Compound & System & Functional & Remark & Binding energy E$_{b}$ of the silicon 2p3/2 level with respect to the vacuum level of the surface without adsorbates (calibrated to one measured line) [eV] & ΔBE(Si 2p3/2) vs. the substrate peak [eV] & Si 2p3/2 XPS shift due to initial-state effects, measured from the substrate's own peak [eV] & Final-state term of ΔE$_{B}$(Si 2p3/2) relative to the substrate peak [eV] \\
\hline
clean Si(100)-p(2×2) with buckled dimers & surface Si atom (bonded to 3 Si, and to O of the adsorbate; 0.4 Å below the adsorbate-free surface's top heavy atom) beside reacted AlMe2(OiPr) (split into C4H10AlO (on Si) and CH3 (on Si)), coverage 0.85 per nm² & r2SCAN ΔSCF on r2SCAN+rVV10 geometries & its lab check passed, but had no case like this; other products may be lower & 105.23 & 0.98 & 0.83 & 0.15 \\
dried amorphous SiO2, with strained, exposed Si and 1.4 free OH per nm² & Si atom (bonded to 3 C and N) of intact adsorbed SiMe3(NEt2), coverage 0.69 per nm² & r2SCAN ΔSCF on r2SCAN+rVV10 geometries & its lab check passed, but had no case like this; one small patch, and a learned potential made the glass; the surface is metastable, as it has a lower form & 107.21 & -1.60 & -1.09 & -0.51 \\